Computed values

Calculations on InP:Mg ([Mg] = 2.3×10¹³ cm⁻³, ε = +0.6%) with effective-mass theory with HSE06 parameters and dopant level yield a binding energy of 30.9 meV and a rms radius of 3.18 nm.
With r²SCAN+rVV10, we obtain for the intermetallic LuAuSn(110) surface (F4̄3m, No. 216) a work function of 4.1 eV.
With r²SCAN+rVV10, we obtain for BaGeLi₂S₄ (I4̄2m, No. 121) a volume of 22 Å³ per atom.
With r²SCAN+rVV10, we obtain for HN₂RbSi (Cmce, No. 64) a formation energy of -0.8 eV per atom.
Calculations on sodium strontium niobium oxide (NaSr₃NbO₆) (R3̄c, No. 167) with r2SCAN meta-GGA yield a volume of 15 Å³ per atom.
Calculations on α-PbSnF4 (P4/nmm) with r2SCAN meta-GGA yield a volume of 16 Å³ per atom.
Calculations on intermetallic Th₂Rh₂In (P4/mbm, No. 127) with r2SCAN meta-GGA yield a net magnetic moment of 0.0 μB per atom.
Calculations on a neutral vacancy on the Mg sublattice in magnesium orthosilicate (Fd3̄m, No. 227) (Mg-rich growth conditions) with r2SCAN meta-GGA yield a formation energy of 9.0 eV.
With r²SCAN+rVV10, we obtain for the intermetallic YPt(110) surface (Pm3̄m, No. 221) a surface energy of 1.3 J/m².
With r2SCAN meta-GGA, we obtain for intermetallic CoIrZnGa (F4̄3m, No. 216) a volume of 13 Å³ per atom.
With r2SCAN meta-GGA, we obtain for lithium copper tantalum sulfide (LiCuTa₂S₄) (R3̄m, No. 166) a density of 6.96 g/cm³ and a cohesive energy of 5.31 eV/atom.
Calculations on potassium titanium sulfide (K₂TiS₃) (C2/c, No. 15) with HSE06 hybrid DFT yield a calculated least direct gap of 2.12 eV.
With r2SCAN meta-GGA, we obtain for a neutral vacancy on the O sublattice in strontium gallium oxide (SrGa₄O₇) (C2/c, No. 15) (O-rich growth conditions) a formation energy of 4.0 eV.
With r2SCAN meta-GGA, we obtain for the (11-20) surface of BaNi12B6 (R-3m) (no spin) a surface energy of 2.1 J/m².
With r2SCAN meta-GGA, we obtain for intermetallic LaZnGa (P6₃mc, No. 186) a net magnetic moment of 0.0 μB per atom.
With r2SCAN meta-GGA, we obtain for intermetallic CuIn (P6/mmm, No. 191) a density of 8.08 g/cm³, an energy above competing phases of 0 meV/atom, a cohesive energy of 3.20 eV/atom and a states at Fermi level of 0.30 per eV per atom.
With learned potential, on a structure that it relaxed and DFT didn't, we obtain for the intermetallic Tm₂Ni₄InAl(001) surface (Pmm2, No. 25) an adsorption energy of H by a learned potential, on a structure that it relaxed and DFT didn't of -0.54 eV, an adsorption energy of N by a learned potential, on a structure that it relaxed and DFT didn't of -1.25 eV and an adsorption energy of H less that of N by a learned potential, on a structure that it relaxed and DFT didn't of 0.70 eV.
Calculations on europium iridium bromide (Eu₂Ir₂Br) (P6̄m2, No. 187) with r2SCAN meta-GGA yield a formation energy of -1.1 eV per atom.
With DFT-LDA, we obtain for interstitial H in AcNiGe3 (I4mm) a binding energy of one added H atom of -0.48 eV, a volume that one added H atom takes up of 4.0 Å³ and a change of the cell's net moment with one H atom added of 0.00 μB.
Calculations on orthorhombic LaInO3 (Pnma) with r²SCAN+rVV10 yield a density of 7.19 g/cm³, an energy above competing phases of -39 meV/atom and a cohesive energy of 5.95 eV/atom.
With DFT (PBE), we obtain for B2 BePd (Pm3̄m, No. 221) a density of 8.47 g/cm³, an energy above competing phases of -139 meV/atom, a cohesive energy of 4.30 eV/atom and a states at Fermi level of 0.44 per eV per atom. Measurements on it find a density of 8.54 g/cm³ (X-ray density).
Calculations on Ba2As (P-3m1) with DFT (PBE) yield a calculated band gap of 0.0 eV.
With r2SCAN meta-GGA, we obtain for Nb5B8O2 (P-3m1) a net magnetic moment of 0.0 μB per atom.
Calculations on a (100) slab of titanium germanide (Ti₆Ge₅) (Ibam, No. 72) with r2SCAN meta-GGA yield an adsorption energy of whole H2 in r2SCAN of -0.39 eV.
With band alignment in G0W0 (on r²SCAN's bands), we obtain for the aluminum vanadate(001) surface (C2/m, No. 12) an ionisation energy by G0W0 of 8.34 eV and an electron affinity by G0W0 at the most stable face of 4.14 eV.
With r2SCAN meta-GGA, we obtain for KHCO2 (Cmcm) a calculated least direct gap of 4.79 eV.
Calculations on intermetallic HfHg (P4/nmm, No. 129) (spin polarisation off) with r2SCAN meta-GGA yield a volume of 21 Å³ per atom.
Calculations on the (21-30) surface of Li2Pt (P6/mmm) with r2SCAN meta-GGA yield a work function of 3.2 eV.
With r²SCAN+rVV10, we obtain for CaGaN (P4/nmm) a formation energy of -0.9 eV per atom.
Calculations on zirconium iron arsenide (ZrFeAs) (P6̄2m, No. 189) (compare: mixture) with PBE against the same mixture yield an energy in PBE above the mixture of its competing phases of 20 meV per atom.
With r2SCAN meta-GGA, we obtain for intermetallic Sr₂RhIr₃ (R3̄m, No. 166) a formation energy of -0.3 eV per atom.
With VASP (r²SCAN), we obtain for GaAs:Ge ([Ge] = 1×10¹³ cm⁻³, ε = +0.6%) a binding energy of 24.7 meV and a rms radius of 3.82 nm.